[DFT-r2SCAN] NpHS (P-6m2): S 3p-band center vs. VBM (occupied states) = -3.61 eV
[r2SCAN+U] Ni6O7 (P-1): elastic stiffness C24 = 9.4 GPa, elastic stiffness C25 = -15.1 GPa, elastic stiffness C26 = -1.9 GPa, elastic stiffness C34 = -4.8 GPa, elastic stiffness C35 = 5.3 GPa, elastic stiffness C36 = 0.1 GPa
[DFT-r2SCAN] Ga2RuSc6 (P-62m): real part ε_1 of the complex permittivity for 633 nm light = -1.1, imaginary part of the relative permittivity at 633 nm = 13
[r2SCAN+rVV10 shifted to the HSE06 gap] Fr2PuCl6 (P-3m1): zero-frequency electronic refractive index = 1.78, ion-clamped dielectric constant = 3.16, refractive index at 589 nm = 1.81, static electronic birefringence = 0.003, birefringence (λ = 589 nm) = 0.007, Abbe value = 26
[DFT-r2SCAN] MgPd4Cu (C2/m): unscreened Drude plasma energy = 5.84 eV, smallest eigenvalue of the unscreened plasma frequency tensor = 5.53 eV, negative of the ratio of the real to the imaginary part of the permittivity at 633 nm = 0.45, solar absorptance at zero transmittance = 35 %, visible light transmittance of a 10 nm film = 29 %, bandwidth of hyperbolic dispersion = 0.00 eV
[DFT-r2SCAN] Co2HfMg (P4/mmm): density of states at the Fermi energy = 0.26 per eV per atom
[DFT-r2SCAN] MnCrAs2 (Pnnm): shortest Mn–As bond length = 2.57 Å, shortest Cr–As bond length = 2.58 Å
[DFT-r2SCAN] Ru5Ta (P-62m): electric field gradient V_zz at Ta = -2.46 ×10²¹ V/m², electric field gradient asymmetry η at the tantalum nucleus = 0.00, magnitude of e²qQ/h at the Ta site = 189 MHz, highest ν_NQR(Ta) = 40.5 MHz
[DFT-r2SCAN] Ti2AlN (R-3m): real part ε_1 of the complex permittivity for 633 nm light = 4.9, imaginary part of the relative permittivity at 633 nm = 19
[DFT-r2SCAN] AlGa2Zn8 (C2/m) (remark: metallic, and in good metals electrons carry most of the heat): Pugh ratio (K/G) = 2.79, longitudinal sound velocity = 3.97 km s⁻¹, speed of sound (transverse waves) = 1.95 km s⁻¹, v_m = 2.19 km s⁻¹, Debye temperature = 262 K, minimal lattice thermal conductivity (k_min) = 0.71 W m⁻¹ K⁻¹
[DFT-r2SCAN] TiO2-II: VB1–VB2 splitting = 0.00 eV
[DFT-r2SCAN] Ga3CoDy8 (P63mc): shear modulus = 31.3 GPa, E-modulus = 79.6 GPa, Poisson's ratio = 0.27, volumetric mass density = 8.80 g/cm³, bulk modulus B = 57.4 GPa, elastic anisotropy (universal index) = 0.59
[DFT-r2SCAN] LaMn2PN (Cmcm): mean atomic volume = 15.6 A^3/atom
[r2SCAN shifted to the HSE06 gap] AmNaPO4 (P3m1): refractive index at 589 nm (E ⊥ c) = 1.88, refractive index at 589 nm for light polarized along c = 1.91
[r2SCAN shifted to the HSE06 gap] Sc3BO6 (Cmc21): threshold energy for direct absorption of 1 per micrometer = 5.88 eV, calculated onset energy in excess of the band gap E_g = 0.26 eV, threshold energy for direct absorption of 10 per micrometer = 6.28 eV, α_direct at λ = 589 nm = 0.00 per μm, ideal solar cell efficiency η (thickness L = 0.5 μm, direct absorption) = 0.0 %
[DFT-r2SCAN] In2RuLa5 (Pbam): real part ε_1 of the complex permittivity for 633 nm light = -0.12, imaginary part of the relative permittivity at 633 nm = 20